Calculations on Rb3YCl6 in R-3 with HSE03 (remark: without LO-TO splitting) yield a highest Γ-point phonon frequency of 260 cm⁻¹.